Computed values

| formula | symmetry | method | result |
|---|---|---|---|
| ZrSrSi2O7 | #5 | HSE06 | computed E_gap 6.47 eV |
| InTi2C MAX phase | - | r2SCAN | E_f -0.83 eV/atom |
| MgInBi | F-43m | TM | volume per atom 28.3 Å3/atom |
| V3ZrB4 | #25 | PBEsol | room-temperature resistivity 20.2 μΩ-cm |